With HSE06-D3(BJ)//r2SCAN+rVV10 with a ωB97M-V cluster correction, we obtain for the etch step (*Si)GeH2(OH) → *Si(OH) + GeH2(g) (GeH2 leaving) on Si(111) surface with each topmost Si atom bonded to one H atom (1.15 nm² cell) (remark: r2SCAN+rVV10 missed its lab check on barriers; the products lie above the transition state; the saddle covers only part of the step) an activation energy of 1.26 eV and an overall energy barrier (largest increase from any state to a subsequent one, including desorption) of 1.48 eV. With optB88-vdW//r2SCAN+rVV10, we obtain for the reaction O-H* + GaCl3 → O-GaCl2* + HCl on a-SiO<sub>2</sub> slab with 4.1 surface OH per nm² (1.45 nm² cell) (remark: r2SCAN+rVV10 missed its lab check on barriers; one patch of a glass that a learned potential made; the adsorbed and transition states count from slightly different forms of the surface; the reference surface relaxed to a lower form; the slab has a lower form) a surface reaction barrier starting from the adsorbed state of 0.80 eV.